First-principles data

Calculations on a nanosheet of tetragonal Li4OI2 (I4/mmm, no. 139) (1 ML) with HSE06@PBE yield an ionization potential of 6.7 eV.
With MS2, we obtain for a nanosheet of GaSe an ionization potential of 6.0 eV.
Experiment gives GaN (P63mc) an ionisation energy of 7.5 eV (p-type; sum of electron affinity and band gap). Calculations on the (110) face of zincblende GaN (F-43m, no. 216) (11.1 Å thick layer) with HSE06@PBE yield an ionization potential of 6.6 eV.
With PBE+D4, we obtain for a (100)-oriented film of ordered In0.5Ga0.5As (~12 Å slab cut parallel to the {11-20} planes of the hexagonal parent structure) an ionization potential of 5.0 eV.
With PBE0@PBE, we obtain for the (010) surface of MgZn2S3 (Cc) (17.2 Å film) an ionization potential of 7.2 eV.
With PBE, we obtain for the (100) face of anatase HfO2 (6.0 Å thick layer) an ionization potential of 6.4 eV.
Calculations on the (110) face of clausthalite (PbSe) (11.0 Å thick layer) with HSE06 yield an ionization potential of 4.7 eV.
In experiments on GaTe (C2/m), the ionisation energy is 4.95 eV. With r2SCAN+D3(BJ), we obtain for a sheet of GaTe (R3m) (2 layers) (remark: doubtful) an ionization potential of 5.1 eV.
With r2SCAN, we obtain for a (110)-oriented film of HgTe (t ≈ 7 Å, outermost Te atoms replaced with Se) an ionization potential of 5.6 eV.
With r2SCAN+D3(BJ)-ATM, we obtain for the (100) face of wurtzite-derived MgGeN2 (5.5 Å thick layer) an ionization potential of 5.1 eV.
Calculations on a nanosheet of monoclinic ordered SnS1.5Se0.5 (Pm, no. 6) (1 ML) with PBE+D3 (remark: doubtful) yield an ionization potential of 6.4 eV.
Calculations on a nanosheet of rhombohedral ordered In0.5Ga0.5S (R3m, no. 160) (3 ML) with rev-vdW-DF2 (remark: doubtful) yield an ionization potential of 6.5 eV.